DFT results

compound; case; method; remark; initial-state indium 1s core-electron binding energy minus its mean value in the film without defects [eV]; In 1s binding energy shift in the initial-state approximation, relative to the same atom without the defect [eV]
amorphous In-Ga mixed oxide with a molar In-to-Ga ratio of 2:1; "In atom (bonded to 6 O; 3.44 Å from the defect) at interstitial H (charge +1; as a hydroxyl; nearest metals In at 2.5 Å, In at 2.6 Å, Ga at 2.6 Å, In at 3.0 Å and In at 3.3 Å)"; r2SCAN; "not checked against measurements; a learned potential made the glass; without the cell's charged background, about 0.2 eV higher per unit of positive charge; with the core hole its sign may differ"; -0.02; 0.03
amorphous InGaZnO_x (In/Ga/Zn molar ratio 2/1/3); "In atom (bonded to 6 O; 3.94 Å from the defect) at an O vacancy holding two H (charge +2; as one H on metal and a hydroxyl; the missing O was bonded to 1 Ga and 3 Zn; nearest metals Zn at 1.9 Å, Zn at 2.0 Å, Zn at 2.3 Å, Ga at 3.1 Å and Zn at 3.4 Å)"; r2SCAN; "not checked against measurements; a learned potential made the glass; without the cell's charged background, about 0.2 eV higher per unit of positive charge; with the core hole its sign may differ"; 0.39; 0.21
amorphous In-Zn mixed oxide with a molar In-to-Zn ratio of 2:1; "In atom (bonded to 5 O; 3.97 Å from the defect) at two interstitial H from a split H2 (charge 0; as one H on metal and a hydroxyl; the metals nearest to either H are Zn at 1.8 Å, In at 2.0 Å, Zn at 2.5 Å, In at 2.6 Å and In at 2.6 Å)"; r2SCAN; "not checked against measurements; a learned potential made the glass; with the core hole its sign may differ"; -0.18; 0.06
amorphous InGaZnO_x (In/Ga/Zn molar ratio 3/1/1); "In atom (bonded to 5 O and 1 H; to 6 O without the defect; 2.37 Å from the defect) at an O vacancy with one H 2.8 Å away (charge -1; as H on metal; the missing O was bonded to 3 In and 1 Ga; the metals nearest to the vacant site are Ga at 1.4 Å, In at 2.0 Å, In at 2.5 Å, In at 3.6 Å and Ga at 3.9 Å)"; r2SCAN; "not checked against measurements; a learned potential made the glass; metals trap two of the electrons, and in HSE06 such forms are almost never as stable as charge +1; without the cell's charged background, about 0.2 eV higher per unit of positive charge; with the core hole its sign may differ"; 0.07; 0.23
amorphous InGaZnO_x (In/Ga/Zn molar ratio 4/1/1); "In atom (with a share of the trapped electrons; neighbours O at 2.07, 2.22, 2.26 and 2.28 Å; nearest metal In at 2.83 Å; 1.9 Å from the defect) at an O vacancy holding one H (charge -1; as H on metal; the missing O was bonded to 3 In and 1 Zn; nearest metals In at 1.9 Å, Zn at 2.2 Å, In at 2.3 Å, In at 2.5 Å and Ga at 3.2 Å)"; r2SCAN; "not checked against measurements; a learned potential made the glass; it may ionize in a larger cell; metals trap two of the electrons, and in HSE06 such forms are almost never as stable as charge +1; without the cell's charged background, about 0.2 eV higher per unit of positive charge; with the core hole its sign may differ"; -0.09; 0.36
amorphous In-Ga mixed oxide with a molar In-to-Ga ratio of 3:1; "In atom (bonded to 5 O; to 6 O without the defect; 2.40 Å from the defect) at an O vacancy (charge +2; the missing O was bonded to 4 In; nearest metals In at 2.1 Å, In at 2.2 Å, In at 2.4 Å, In at 2.6 Å and In at 3.5 Å)"; r2SCAN; "not checked against measurements; a learned potential made the glass; the structure isn't a minimum in HSE06; without the cell's charged background, about 0.2 eV higher per unit of positive charge; with the core hole its sign may differ"; -0.09; -0.03
amorphous In-Ga mixed oxide with a molar In-to-Ga ratio of 1:2; "In atom (bonded to 5 O; 3.76 Å from the defect) at an O vacancy holding one H (charge -1; as H on metal; the missing O was bonded to 3 In and 1 Ga; nearest metals Ga at 1.8 Å, In at 2.2 Å, In at 2.4 Å, In at 2.7 Å and Ga at 2.8 Å)"; r2SCAN; "not checked against measurements; a learned potential made the glass; metals trap two of the electrons, and in HSE06 such forms are almost never as stable as charge +1; includes a lasting rearrangement of the glass; without the cell's charged background, about 0.2 eV higher per unit of positive charge; with the core hole its sign may differ"; 0.30; 0.15
amorphous InGaZnO_x (In/Ga/Zn molar ratio 10/1/1); "In atom (bonded to 6 O; 3.49 Å from the defect) at interstitial H (charge -1; as a hydroxyl; nearest metals In at 2.6 Å, In at 2.6 Å, In at 2.8 Å, In at 2.9 Å and Zn at 2.9 Å)"; r2SCAN; "not checked against measurements; a learned potential made the glass; metals trap two of the electrons, and in HSE06 such forms are almost never as stable as charge +1; includes a lasting rearrangement of the glass; without the cell's charged background, about 0.2 eV higher per unit of positive charge; with the core hole its sign may differ"; 0.06; -0.14